Simulation summary

Compound	Case	Theory	Remark	Result
amorphous Si3N4 with 4.3 F and 4.3 NH per nm²	etch step (*N)3SiF + HCl(g) → (*N)2SiClF + *NH (HCl breaking the Si-N back bond), at the Si that starts bonded to F at 1.58, N at 1.73, N at 1.77 and N at 1.80 Å, whose 1.77 Å bond breaks, 1.16 nm² cell	rev-vdW-DF2//r2SCAN+rVV10	r2SCAN+rVV10 missed its lab check on barriers; a higher saddle may lie on the way; its edge-sharing tetrahedra may be unusually reactive; one patch of a glass that a learned potential made; one site of one small amorphous model; the saddle covers only a later part of the step; the surface is metastable, as it has a lower form	activation barrier (from the adsorbed state) 0.97 eV; transition-state energy (relative to the separated reactants) 0.58 eV
4H-SiC(0001) that is otherwise covered with H	reaction NH3(g) → NH2* + H* (dissociative adsorption) at two neighbouring top atoms (bare Si and bare Si), lateral cell area of 0.98 nm²	HSE06-D3(BJ)//r2SCAN+rVV10	r2SCAN+rVV10 missed its lab check on barriers; a spin crossing wasn't calculated	activation barrier (from the adsorbed state) 0.13 eV; reverse barrier 2.02 eV